Simulation summary

When ZnScInS4 [No. 74] (at 600 K) is calculated with r2SCAN, the frequency below which phonons contribute 50% of κ_L is 37 cm^-1 and the frequency below which phonons contribute 90% of κ_L is 125 cm^-1.
When r-BN [R3m] (at 600 K) is calculated with r2SCAN+rVV10, the frequency below which phonons contribute 50% of κ_L is 587 cm^-1 and the frequency below which phonons contribute 90% of κ_L is 852 cm^-1.
We ran r2SCAN on Ag3CuF8 [No. 166] (at 300 K) and found that its frequency below which phonons contribute 50% of κ_L is 54 cm^-1 and its frequency below which phonons contribute 90% of κ_L is 218 cm^-1.
We ran r2SCAN+U on VSb(PO4)2 [No. 11] (at 600 K) and found that its frequency below which phonons contribute 50% of κ_L is 58 cm^-1 and its frequency below which phonons contribute 90% of κ_L is 308 cm^-1.
When perovskite rubidium copper trifluoride [No. 140] (at 300 K) is calculated with r2SCAN, the frequency below which phonons contribute 50% of κ_L is 68 cm^-1 and the frequency below which phonons contribute 90% of κ_L is 283 cm^-1.
We ran r2SCAN+rVV10 on niobium tetrafluoride (NbF4) [No. 139] (at 300 K) and found that its frequency below which phonons contribute 50% of κ_L is 94 cm^-1 and its frequency below which phonons contribute 90% of κ_L is 296 cm^-1.
When CuAlZrS4 [No. 74] (at 300 K) is calculated with r2SCAN, the frequency below which phonons contribute 50% of κ_L is 44 cm^-1 and the frequency below which phonons contribute 90% of κ_L is 145 cm^-1.
We ran r2SCAN+U on Ni(VO)2(PO4)2 [No. 14] (at 300 K) and found that its frequency below which phonons contribute 50% of κ_L is 70 cm^-1 and its frequency below which phonons contribute 90% of κ_L is 214 cm^-1.
When tricalcium silicate (Ca3SiO5) [No. 186] (at 600 K) is calculated with r2SCAN, the frequency below which phonons contribute 50% of κ_L is 89 cm^-1 and the frequency below which phonons contribute 90% of κ_L is 335 cm^-1.
We ran r2SCAN+rVV10 on Bi2Te2S [No. 160] (at 300 K) and found that its frequency below which phonons contribute 50% of κ_L is 27 cm^-1 and its frequency below which phonons contribute 90% of κ_L is 77 cm^-1.
When barium indium niobate (Ba2InNbO6) [No. 225] (at 300 K) is calculated with r2SCAN, the frequency below which phonons contribute 50% of κ_L is 85 cm^-1 and the frequency below which phonons contribute 90% of κ_L is 222 cm^-1.
We ran r2SCAN+rVV10 on indium oxychloride (InOCl) [No. 59] (at 300 K) and found that its frequency below which phonons contribute 50% of κ_L is 48 cm^-1 and its frequency below which phonons contribute 90% of κ_L is 224 cm^-1.
When CuAu-ordered GaAlN2 [P-4m2] (at 300 K) is calculated with r2SCAN, the frequency below which phonons contribute 50% of κ_L is 121 cm^-1 and the frequency below which phonons contribute 90% of κ_L is 291 cm^-1.
When sodalite-type Cd4Al6O12Te (at 600 K) is calculated with r2SCAN, the frequency below which phonons contribute 50% of κ_L is 35 cm^-1 and the frequency below which phonons contribute 90% of κ_L is 245 cm^-1.
We ran r2SCAN+rVV10 on InSe3 [No. 1] (at 300 K) and found that its frequency below which phonons contribute 50% of κ_L is 26 cm^-1 and its frequency below which phonons contribute 90% of κ_L is 73 cm^-1.
We ran r2SCAN on B2 FeCo [No. 221] (at 600 K) and found that its frequency below which phonons contribute 50% of κ_L is 186 cm^-1 and its frequency below which phonons contribute 90% of κ_L is 244 cm^-1.